{"formula": "bare Pt(111) slab", "case": "surface Pt atom (bonded to 9 Pt, and to Cl of the adsorbate; level with the adsorbate-free surface's top heavy atom; one of 4 alike) beside the adsorbed product of the step TaCl5 → TaCl4* + Cl*, surface concentration Γ = 0.94 nm⁻²", "xc": "r2SCAN on r2SCAN+rVV10 geometries", "remark": "the program warned about the relaxation's electronic state; the product may have lower forms", "ground-state QTAIM charge of Pt [e]": 0.05, "final-state partial charge on Pt from Bader analysis, including the charge of the core hole [e]": 0.10, "initial-state ΔBE(Pt 4f7/2) range across like atoms (max − min) [eV]": 0.28}